| Formula | Symmetry | measured | Functional | Result |
|---|---|---|---|---|
| WO3 | Pbcn | WO3 (P21/c): refractive index 2.5 (single crystal, 298 K, mean of principal indices, modified Chaulnes method) | r2SCAN shifted to the HSE06 gap | refractive index at 589 nm (along a) 2.47; refractive index at 589 nm (along b) 2.31; refractive index at 589 nm (along c) 2.36 |
| Sr2SnS4 | P2_1/c, #14 | - | r2SCAN+rVV10 shifted to the HSE06 gap | refractive index at 589 nm (along b) 2.36; refractive index at 589 nm (at 16° from a) 2.36; refractive index at 589 nm (at 37° from c) 2.42 |
| In2S3 | Cmc2_1, #36 | In2S3 (γ, P-3m1): refractive index 2.84 (300 K, Sb-doped), refractive index 3.06 (300 K, As-doped) | r2SCAN+rVV10 shifted to the HSE06 gap | refractive index at 589 nm (along a) 2.68; refractive index at 589 nm (along b) 2.65; refractive index at 589 nm (along c) 2.76 |
| avogadrite (KBF4) | Pnma, #62 | refractive index 1.3 (avogadrite, at 589 nm) | r2SCAN shifted to the HSE06 gap | refractive index at 589 nm (along a) 1.36; refractive index at 589 nm (along b) 1.35; refractive index at 589 nm (along c) 1.35 |
| Na2PmBiS4 | P2/m | - | r2SCAN shifted to the HSE06 gap | refractive index at 589 nm (nearly perpendicular to the ab plane) 2.59; refractive index at 589 nm (at 4° from a) 2.81; refractive index at 589 nm (along b) 2.84 |
| KVPO4·H2O | Pmn2_1, #31 | - | r2SCAN+U shifted to the HSE06 gap | refractive index at 589 nm (along a) 1.65; refractive index at 589 nm (along b) 1.64; refractive index at 589 nm (along c) 1.67 |
| C30H48O2 | P-1, #2 | - | r2SCAN+rVV10 shifted to the HSE06 gap | refractive index at 589 nm (at 48° from c) 1.60; refractive index at 589 nm (at 44° from a) 1.79; refractive index at 589 nm (at 36° from b) 1.83 |
| Rb3K4AgBr8 | C2/m, #12 | - | r2SCAN+rVV10 shifted to the HSE06 gap | refractive index at 589 nm (nearly perpendicular to the bc plane) 1.68; refractive index at 589 nm (along b) 1.69; refractive index at 589 nm (at 6° from c) 1.69 |
| CsKPo2 | P-6m2, #187 | - | r2SCAN+rVV10 shifted to the HSE06 gap | refractive index at 589 nm (across c) 2.02; refractive index at 589 nm (along c) 3.44 |
| C19H14O2 | P-1 | - | r2SCAN+rVV10 shifted to the HSE06 gap | refractive index at 589 nm (at 30° from c) 1.70; refractive index at 589 nm (at 33° from b) 1.90; refractive index at 589 nm (at 63° from b) 1.98 |
| Ba2NpTaO6 | C2/m, #12 | - | r2SCAN shifted to the HSE06 gap | refractive index at 589 nm (at 46° from c) 1.95; refractive index at 589 nm (at 11° from a) 2.57; refractive index at 589 nm (along b) 2.78 |
| Li3Sc3HfSe8 | R-3m, #166 | - | r2SCAN shifted to the HSE06 gap | refractive index at 589 nm (across c) 3.18; refractive index at 589 nm (along c) 2.72 |
| NaSmP4O12 | P2_1/c, #14 | - | r2SCAN shifted to the HSE06 gap | refractive index at 589 nm (along b) 1.60; refractive index at 589 nm (along a) 1.60; refractive index at 589 nm (perpendicular to the ab plane) 1.63 |
| Sr5Sb2O2 | Ima2, #46 | - | r2SCAN+rVV10 shifted to the HSE06 gap | refractive index at 589 nm (along a) 3.09; refractive index at 589 nm (along b) 3.20; refractive index at 589 nm (along c) 3.13 |
| Li2YbVF8 | I-4, #82 | - | r2SCAN+U shifted to the HSE06 gap | refractive index at 589 nm (across c) 1.52; refractive index at 589 nm (along c) 1.55 |
| K2SnF8 | C2/m, #12 | - | r2SCAN shifted to the HSE06 gap | refractive index at 589 nm (along b) 1.35; refractive index at 589 nm (at 12° from c) 1.35; refractive index at 589 nm (at 51° from a) 1.45 |